Computed values

Within LDA, W [Pm-3n] is found to have a density of states within about 0.2 eV of the Fermi level of 0.308 states/eV per atom. Within PBEsol, ScAl<sub>4</sub>P<sub>3</sub>Se<sub>3</sub> [Pmm2] is found to have a hole mass (harmonic mean over directions) of 0.740 m_e, a shear modulus (Hill average) of 17.68 GPa, a Young's modulus (Hill average) of 47.41 GPa, a Poisson's ratio (Hill average) of 0.341 and a longitudinal speed of sound in a polycrystal of 4.853 km/s.